Calculated properties

With r2SCAN+rVV10, we obtain for Y8ZnAs3Te4 [R-3m] a ρλ along the worst axis of 46.5 ×10⁻¹⁶ Ω m². Calculations on YO [#166] with r2SCAN meta-GGA yield a ħω_p of 2.07 eV, a Fermi velocity v_F (rms) of 4.16 ×10⁵ m/s, a ρλ of 51.5 ×10⁻¹⁶ Ω m², a lowest free-carrier plasma energy of 0.73 eV, a maximum plasma energy ħω_p of 2.48 eV and a best-axis ρλ of 36.4 ×10⁻¹⁶ Ω m². Calculations on Sn-119 Moessbauer spectrometry of Nb6Sn5 [#71] with r2SCAN meta-GGA yield an average isomer shift relative to CaSnO3 or SnO2 of 1.72 mm/s. With r2SCAN meta-GGA, we obtain for Ti3Fe3N [#227] an electronic density of states at the Fermi level N(E_F) of 0.47 per eV per atom. With r2SCAN meta-GGA, we obtain for CrFe2Pd9 [P4/mmm] a mean Cr Bader volume of 10.9 Å^3, a mean Fe Bader volume of 10.7 Å^3 and a mean Pd Bader volume of 15.8 Å^3. Calculations on HfZrGe [I4/mmm] with r2SCAN meta-GGA yield an optical absorption per unit volume of a small spherical particle in water between 400 and 700 nm of 16 μm²/μm³ and an optical absorption per unit volume of a small spherical particle in water between 700 and 1350 nm of 5.6 μm²/μm³. With r2SCAN meta-GGA, we obtain for Y3NiGa3Sn2 [#189] a ħω_p of 3.50 eV, a Fermi velocity v_F (rms) of 4.35 ×10⁵ m/s, a ρλ of 19.0 ×10⁻¹⁶ Ω m², a lowest free-carrier plasma energy of 3.34 eV, a maximum plasma energy ħω_p of 3.58 eV and a best-axis ρλ of 18.4 ×10⁻¹⁶ Ω m². Calculations on Ti4AuAlN2 [#187] with r2SCAN meta-GGA yield a per-atom electron population of the occupied N(2p) states of 4.1 and an occupied N 2p band centre relative to E_F of -5.56 eV.